gaseous Ta(NH2)5, name: pentaamidotantalum / binary-encounter-Bethe (BEB) theory on G0W0 levels//ωB97X-D3(BJ) (remark: not checked against measurements) / total electron-impact ionization cross section at 70 eV 20.7 Å² / total electron-impact ionization cross section at 100 eV 20.1 Å² / total electron-impact ionization cross section at 200 eV 16.0 Å² / total electron-impact ionization cross section at 500 eV 9.44 Å² / total electron-impact ionization cross section at 1000 eV 5.73 Å²
4H-carborundum (space group P6₃mc), Al–O defect pair (Al_{Si}–O_{C}), 4H polytype, charge 0, spin 1/2, on the hexagonal site of C and the quasi-cubic site of Si, about C1 symmetry, nucleus: Si with 4 C at 1.87 to 1.89 Å, 2.9 Å from the atom with the most spin, the highest in isotropic coupling's size of 3 such / r2SCAN on HSE06 geometries / atomic spin population (Voronoi partitioning) 0.028 electrons
vacancy-compensated Ca-doped wurtzite GaN (Ca on 18.8% of cation sites, vacancies on 6.25% of N sites), stress-free, one quasi-random Ga39Ca9N45 cell / DFT (r2SCAN) (remark: not checked against measurements) / piezoelectric coupling coefficient k_t^2 4.1 %
cubic gallium(III) phosphide (space group F4̄3m), As_Ga at the P core of the perfect 60° dislocation, Burgers vector 1/2⟨110⟩, line along ⟨110⟩, glide plane (111), core structure: glide set, with a 5/7 ring and a single period, one defect per 15.4 Å of line / DFT (r2SCAN) (remark: not checked against measurements) / Fermi level above the bulk VBM at which the defect at the core changes between charge states +2 and 0 0.75 eV / charge transition level ε(+2/+1) in the bulk, relative to the VBM 0.43 eV / charge transition level ε(+1/0) in the bulk, relative to the VBM 0.87 eV
hexagonal pentatitanium trisilicide (space group P6₃/mcm), Mn5Si3-type structure, in shear on (01-10) along [0001], other stresses relaxed / DFT (PBEsol) / true shear stress τ at γ = 21% 17.4 GPa / true shear stress τ at γ = 23.2% 17.9 GPa / true shear stress τ at γ = 24.5% 17.8 GPa / true shear stress τ at γ = 25.4% 17.5 GPa / true shear stress τ at γ = 26.2% 17.0 GPa / true shear stress τ at γ = 28% 15.1 GPa
hydroxylated monoclinic ZrO₂(1̄11) surface (4.5 bridging OH/nm²), F atom (bonded to B) of intact adsorbed BF3, coverage 0.75 per nm² / r2SCAN+rVV10 (remark: a bond of the surface opens) / F–B bond length 1.37 angstrom / height along the surface normal, measured from the adsorbate-free slab's topmost heavy atom 1.4 angstrom
orthorhombic palladium monosilicide (space group Pnma), cleavage fracture on (001) planes, MnP-type structure, axes b < a < c, with a stepped cut in a cell of 6.56 × 6.56 Å at 116° / r2SCAN+rVV10 on r2SCAN geometries (remark: not checked against measurements) / relaxed cleavage energy (sum over both faces, most stable structure found in r2SCAN) 3.19 J/m²
clean (111) surface of iridium, surface Ir atom (bonded to 9 Ir, and to C and Al of the adsorbate; 0.2 Å above the adsorbate-free surface's top heavy atom) beside the adsorbed product of the step AlHMe2 → AlMe2* + H*, coverage 0.98 per nm² / PBEsol ΔSCF on r2SCAN+rVV10 geometries (remark: its lab check passed, but had no case like this; the product may have lower forms) / binding energy of the Ir 4f7/2 photoemission line (zero at the Fermi level, calibrated using one measured line) 60.56 eV / Ir 4f7/2 binding energy shift relative to the substrate peak -0.25 eV
O vacancy near the interface of SiO₂ on Si-strained Si₀.₇₅Ge₀.₂₅(001), 0.9 Å into the Si0.75Ge0.25 from interface 1, total charge 0, reaction: among the atoms of Si-Si + NH3, a step that breaks N-H and forms Si-H / hybrid DFT (HSE06) (remark: one path at one site in one model; a more direct path may be much lower; not checked against measurements) / E_a (forward) 0.49 eV / activation energy for the reverse reaction, E_a,r 0.83 eV
Ge4SeS3 (space group P-1), interstitial Ta, an ordered alloy, in the growth that favours it most, with chemical potentials relative to the elements of -2.44 eV for Ta / r2SCAN+rVV10 with HSE06 band edges (remark: a lower state may be missing; not checked against measurements) / E_form at the VBM (q = +4) 2.05 eV / E_form at the VBM (q = +3) 2.36 eV / E_form at the VBM (q = +2) 3.12 eV / E_form at the VBM (q = +1) 3.90 eV / E_form at the VBM (q = 0) 4.82 eV / E_form at the VBM (q = -1) 5.75 eV
the gas-phase ligand exchange HfHCl3 + SiH4 → HfH2Cl2 + SiH3Cl / ωB97X-D3(BJ) / Hf-H distance (new bond, first product) 1.84 angstrom / Mayer bond order (MBO) of the newly formed Hf–H bond in the first product 0.97 / Hirshfeld charge q(Hf) in the first product 0.69 e / interatomic distance R(Si-Cl) of the newly created bond in the second product 2.05 angstrom / Mayer bond order of the second product's new silicon–chlorine bond 1.13 / Hirshfeld atomic charge of Si in the second reaction product 0.34 e
hydroxylated bixbyite In2O3(111), with 3.4 bridging OH per nm², N atom (in C4H13N2OSn; bonded to 2 C and Sn, and to In of the surface) of the adsorbed product of the step O-Sn(NMe2)3* + H2O → O-Sn(NMe2)2(OH)* + HNMe2 (earlier: Sn(NMe2)4 binds at O-H and loses NMe2 as HNMe2), coverage 0.56 per nm² / r2SCAN+rVV10 (remark: the product may have lower forms) / N–C bond length 1.47 angstrom / N–Sn bond length 2.14 angstrom / d(N–In_surf) 2.33 angstrom / height along the surface normal, measured from the adsorbate-free slab's topmost heavy atom 1.3 angstrom
AlH3(N(CH3)3) adsorbed on Al/Sc-terminated Al3Sc(111) precovered with 2.5 Me-amd per nm², 2.03 nm² cell, Me-amd: N,N'-dimethylacetamidinate / RPBE//rev-vdW-DF2 (remark: the same calculation in rev-vdW-DF2 missed its lab check on clean surfaces; the layer rearranges into a higher form than its reference, and a lower one may exist; it may split as it lands) / binding energy to the surface (negative if bound) 0.13 eV
bare tetragonal SrTiO3(001), SrO-ended, ordered monolayer of the thiol C12H26S (R-SH → RS* + H*, R = dodecyl, H* on a surface anion), 4.95 molecules per nm², 3 per cell / rev-vdW-DF2 (remark: this kind of calculation missed its lab check; protons moved, so the layer isn't quite the equation's product) / monolayer thickness d between the uppermost atoms of the uncoated substrate and of the molecules, neglecting H 15.8 angstrom
clean GaN(101̄0) slab, surface N atom (bonded to 3 Ga, and to Ru of the adsorbate; 0.1 Å below the adsorbate-free surface's top heavy atom) beside reacted RuO4 (split into O3Ru (on Ga and N) and O (on Ga)), coverage 1.01 per nm² / HSE06 ΔSCF on r2SCAN+rVV10 geometries (remark: its lab check passed, but had no case like this; other products may be lower) / N 1s BE (vs. E_vac of the adsorbate-free surface, one-point calibration to experiment) 401.76 eV / N 1s binding energy shift relative to the substrate peak -0.03 eV
diamond(100)-(2×1):H, one H per dimer carbon atom, etch step (*C)2(*CH)CH + HCl(g) → (*C)(*CH)CHCl + *CH (HCl breaking the C-C back bond), 1.01 nm² cell / r2SCAN+rVV10 (remark: this method missed its lab check on barriers) / ΔE‡ relative to the adsorbed reactants 3.89 eV / transition state energy E_TS referenced to the free reactants 3.75 eV / ΔE‡_rev 0.37 eV / overall reaction barrier, taken as the greatest climb from any state to one after it 3.89 eV
gas-phase dissociative electron attachment e⁻ + As(NEtMe)2(OH) → As(NEtMe)2⁻ + OH / PBE0-D3(BJ)//ωB97X-D3(BJ) (remark: not checked against measurements) / 0 K thermochemical limit for the reaction 2.75 eV
amorphous Ta2O5 with 4.7 OH per nm², C atom (in C2H6AlO; bonded to 3 H and C) of the adsorbed product of the step O-AlEt2* + H2O → O-AlEt(OH)* + C2H6 (earlier: AlEt3 monomer binds at O-H and loses Et as C2H6), coverage 0.79 per nm² / PBEsol ΔSCF on r2SCAN+rVV10 geometries (remark: not checked against measurements; one small patch, and a learned potential made the glass; the surface is metastable, as it has a lower form; the product may have lower forms) / C 1s binding energy shift relative to C bonded to 3 H and C in gas-phase AlEt3 -1.25 eV
cubic tantalum metal (space group Im3̄m), Ta-site Cr impurity at the mixed dislocation (b = 1/2⟨111⟩, character angle 71°), Burgers vector 1/2⟨111⟩, line along ⟨111⟩, glide plane (110), one defect per 8.5 Å of line / r2SCAN on PBEsol geometries (remark: this method missed its lab check) / binding energy to the dislocation (positive = attractive) 0.67 eV
corundum (aluminium oxide), F interstitial (Fᵢ), charge -1 / r2SCAN + T-matrix (remark: not checked against measurements; the defect's scattering is probably a little low; a charged defect's resonance can depend on the cell's size) / lowest-lying phonon scattering resonance frequency, phase-shift derived, sharp or broad 5.4 THz
wurtzite ZnO with Li on 4.17% of the cation sites and Al on 4.17% of the cation sites, stress-free, one quasi-random Zn44Li2Al2O48 cell, lowest unconstrained path found for polarization reversal in 48 formula units / DFT (r2SCAN) (remark: not checked against measurements) / polarization switching barrier 56.1 meV per formula unit
gaseous ReO2(NMe2), name: (dimethylamido)dioxorhenium / G0W0@ωB97X-D3(BJ)//ωB97X-D3(BJ) (remark: not checked against measurements) / vertical ionization energy from occupied level 19 (counted from the HOMO, degenerate levels as one) 29.2 eV
α-cristobalite SiO₂(101) with a surface chlorine density of 4.9 nm⁻², etch step (*O)2SiCl2 + HF(g) → (*O)SiCl2F + *OH (HF breaking the Si-O back bond; once the site has reacted with 1 HCl), 1.63 nm² cell / HSE06-D3(BJ)//r2SCAN+rVV10 (remark: not checked against measurements) / reactant adsorption energy (negative if bound) -0.18 eV / reaction energy from separated reactants to product 0.33 eV / net energy change from non-interacting reactants to product at the preferred site among those tested -0.52 eV
diamond-cubic germanium, substitutional Nb atom (Nb_{Ge}), charge +1, Nb relaxed off the site, like an interstitial beside a vacancy / DFT (PBEsol) (remark: rough, as its electronic state depends on the k-points; the host's gap nearly or wholly closes in this functional; rough, as an atom is too loosely held to be harmonic; the force constants are rough; sensitive to a small gap between the defect's levels) / k_stretch(Nb–Ge) for the Ge closest to Nb among those adjacent to it or to its initial site 7.8 eV/Å² / Nb–Ge stretching force constant for the 2nd to 3rd nearest Ge atoms among the neighbors of Nb and of its initial site 5.8 eV/Å² / Nb–Ge stretching force constant for the 4th to 6th nearest Ge among the neighbors of Nb and of its initial site 4.8 eV/Å² / Nb–Ge stretching force constant for the 7th to 8th nearest Ge among the neighbors of Nb and of its initial site 1.8 eV/Å² / k_stretch(Nb–Ge) for the 9th closest Ge to Nb among those adjacent to it or to its initial site 1.6 eV/Å² / k_stretch(Nb–Ge) for the 10th closest Ge to Nb among those adjacent to it or to its initial site 0.4 eV/Å²